First-principles data

r²SCAN + spin-orbit coupling gives p-type transport in TiRuIrGa (space group F-43m) (remark: The undoped crystal's own electrons and holes change the coefficient by 10 μV/K or more up to 10¹⁹ per cm³ at 300 K, up to 10²⁰ at 600 K and up to 10²⁰ at 900 K, and the second set's often at heavier doping and lower temperature too. Those values hang on the gap, and on giving electrons and holes the same relaxation time. HSE06 gives these bands a gap of 0.52 eV) a Seebeck coefficient (1e+18 cm⁻³ doping, 900 K) of 41 μV/K, a Seebeck coefficient (1e+19 cm⁻³ doping, 900 K) of 46 μV/K and a Seebeck coefficient (1e+20 cm⁻³ doping, 900 K) of 83 μV/K.
r2SCAN meta-GGA gives Mn2Co21B6 (space group Fm-3m) a calculated band gap Eg of 0.00 eV.